Compound, Symmetry, Functional, Remark, Result
GaZn4Cu3La2, No. 115, r2SCAN meta-GGA, -, states at the Fermi level per eV per atom of its element (La 5d) 1.46; states at the Fermi level per eV per atom of its element (La 4f) 0.11; states at the Fermi level per eV per atom of its element (Cu 3d) 0.094; states at the Fermi level per eV per atom of its element (Zn 3d) 0.013; states at the Fermi level per eV per atom of its element (Ga 4s) 0.051; states at the Fermi level per eV per atom of its element (Ga 4p) 0.61
double perovskite Ba2CdWO6, Fm-3m, r2SCAN meta-GGA, -, nearest neighbours (W–O) 1.92 Å; nearest neighbours (Cd–O) 2.26 Å; nearest neighbours (Ba–O) 2.96 Å
CuPd2Y3, No. 11, r2SCAN meta-GGA, -, permittivity at 633 nm (ε1) -4.8; permittivity at 633 nm (ε2) 14
Ir4HfSc3, No. 139, r2SCAN meta-GGA, elastically unstable, density 13.3 g/cm³
protoenstatite (magnesium metasilicate), -, r²SCAN + spin-orbit coupling, -, valence spin splitting 0.00 meV; valence spin splitting coefficient α 0.00 eV Å; conduction spin splitting 0.00 meV; conduction spin splitting coefficient α 0.00 eV Å
RhLaPF, No. 129, r2SCAN meta-GGA, -, mean interband ε2 from 800 to 2500 nm 15
ZnBa5, No. 123, r2SCAN meta-GGA, -, "electrons per atom (filled shells, Ba 5p) 6.0; band centre from the Fermi level (filled shells, Ba 5p) -14.69 eV; electrons per atom (filled shells, Zn 3d) 10; band centre from the Fermi level (filled shells, Zn 3d) -7.12 eV"
Hf4CN, Imma, r2SCAN meta-GGA, -, energy of formation -1.0 eV per atom